Compound; Space group; Theory; Remark; Magnetization M [μ_B/atom]
Sc3AlN; Pm-3m, #221; SCAN; -; 0.00
CoMnSe3; Pmn21; r2SCAN+rVV10; the magnetic order is undecided; 0.18